DFT results

1. Sr5MgSe4S2 (#12): PBEsol+D3(BJ) (remark: doubtful: it includes the strain energy of another functional's geometry) Sr5MgS6–Sr5MgSe6 mixing energy (C2/m endmembers as reference) 8.077 meV atom⁻¹